Q: What does DFT (r2SCAN) give for CdHgZn6Te8 (Cm)?
A: The shortest Cd–neighbor distance in the first coordination shell is 2.779 Å and the longest Cd–neighbour distance in the first coordination sphere is 2.818 Å.